{"compound": "Ti3TaAl8", "space_group": "Imm2", "method": "EAM (force field)", "bulk modulus [GPa]": 63}
{"compound": "HfMoO5", "space_group": "Pmn21", "system": "at 6 GPa", "method": "PET-OMAD-S (machine-learned potential)", "mean atomic volume [Å^3/atom]": 13.6}